HSE06 predicts that a neutral iridium-on-indium antisite defect in IrIn2 [Fm-3m] (24-atom cell) has an electronic density of states near the Fermi level (within about 0.4 eV) of 0.469 states/eV per atom.
rVV10 gives TaNbSnTe6 [Cm] an electronic density of states near the Fermi level (within about 0.4 eV) of 0.562 states/eV per atom, a modulus of rigidity (Hill average) of 15.97 GPa, an isotropic Young's modulus in the Voigt–Reuss–Hill (VRH) scheme of 41.30 GPa, a maximum zone-centre phonon frequency ω_max of the modelled cell of 216.7 cm⁻¹, a ΔE_mix vs. C2/m Ta2SnTe6 and C2/m Nb2SnTe6 of -0.476 meV/atom and a Poisson's ratio (Voigt–Reuss–Hill average) of 0.293.
PBEsol predicts that KLaTa2O6 [Fm-3m] has an electronic density of states near the Fermi level (within about 0.4 eV) of 0.258 states/eV per atom, a modulus of rigidity (Hill average) of 82.98 GPa, an isotropic Young's modulus in the Voigt–Reuss–Hill (VRH) scheme of 220.0 GPa, an elastic constant C11 of 421.4 GPa, an elastic constant C12 of 104.3 GPa and an elastic constant C44 of 52.13 GPa.
LDA predicts that CaRh2P2 [I4/mmm] has an electronic density of states near the Fermi level (within about 0.4 eV) of 0.532 states/eV per atom.
AM05 gives iron at the manganese position (14-fold site) in Mn4Co5Ni [P4/mmm] (25% Fe) an electronic density of states near the Fermi level (within about 0.4 eV) of 1.120 states/eV per atom, a spin polarisation near the Fermi level of -3.59 %, a M_tot per cell of 19.8 μ_B and a maximum local spin moment of 2.825 μ_B.
BLYP gives phosphorus at the bismuth position in NiBiTe [P3m1] (1 in 9) an electronic density of states near the Fermi level (within about 0.4 eV) of 0.466 states/eV per atom.
LDA gives lanthanum at the yttrium position in Y2IrAl3 [P63/mmc] (1 in 12) an electronic density of states near the Fermi level (within about 0.4 eV) of 0.627 states/eV per atom.
r2SCAN gives a neutral vacant gallium site in ZrNi4Ga [F-43m] (24-atom cell) an electronic density of states near the Fermi level (within about 0.4 eV) of 0.793 states/eV per atom.